DFT results

According to MS1, YCoSi2 (Cmcm) (on the lattice of LaCoSi2) has a density of states within about 0.2 eV of the Fermi level of 0.395 states/eV per atom, a spin polarisation near the Fermi level of 22.25 % and a largest spin moment on one atom of 0.711 μB.